Compound, Symmetry, System, Theory, Result
Pb₄Hf₃ZrO₁₂, I4mm, -, SevenNet-0 (machine-learned potential), maximum zone-centre vibrational frequency of the computational cell 764.0 1/cm
PtPdCo₂, Pmmm, "(110) facet, 4.4 Å thick layer", DFT-PBE, average nearest-neighbor distance ⟨dNN⟩ 2.522 Å; vertical distance between the film's topmost and bottommost nuclei 2.304 Å; smallest interatomic separation 2.462 Å